Simulation summary

Crystal & System & Method & Remark & Vertical charge transition level above the Si$_{0.5}$Ge$_{0.5}$ VBM (charge +1 → 0) [eV] & E$_{relax}$ after vertical transition (+1 → 0) [eV] & Mass-weighted atomic displacement on charge capture or emission, ΔQ (+1/0) [amu^½ Å] \\
\hline
V_Si near the interface of SiO$_{2}$ on strain-relaxed Si$_{0.5}$Ge$_{0.5}$(001) & 4.9 Å into the Si0.5Ge0.5 from interface 2, at a site bonded to 2 Ge + 2 Si & HSE & one site in one model; one charge is only metastable; not converged with the cell's size; this method missed its lab check; includes rebonding & 0.19 & 0.45 & 8.8 \\